First-principles data

Task: estimate the r2SCAN+U+rVV10 result for orthorhombic KMnWBr6 (space group P2221).
Answer: calculated E_g^dir 2.74 eV

Task: estimate the r2SCAN+rVV10 result for orthorhombic Cr2OF5 (space group Fdd2).
Answer: maximum atomic magnetic moment μ_max 2.04 μ_B, saturation magnetic polarisation J_s 0.58 T and energetic preference for ferromagnetism over the lowest-lying alternative ordering 3 meV per magnetic atom

Task: estimate the r²SCAN result for monoclinic Ag5Ni2Sb2O10 (space group C2/m).
Answer: calculated E_g^dir 0.60 eV

Task: estimate the r²SCAN result for KNbCl3 (space group P63/mmc).
Answer: calculated E_g^dir 1.43 eV

Task: estimate the r²SCAN result for orthorhombic NaBi2FeS5 (space group Cccm).
Answer: E_f -0.57 eV/atom

Q: What does GGA-PBE give for CrNbS2Cl4 (space group Fdd2)?
A: The calculated E_g^dir is 0.92 eV.

Q: What does r²SCAN give for LuFe4Ga8 (space group I4/mmm)?
A: The calculated density is 8.37 g cm⁻³, the cohesion energy is 3.74 eV/atom and the density of states at the Fermi level is 0.502 per eV per atom.

Q: What does r2SCAN+U+rVV10 give for tetragonal Rb2Mn2HCl5 (space group P4/mmm)?
A: The calculated density is 3.30 g cm⁻³ and the ΔE vs. competing phases is 23 meV/atom.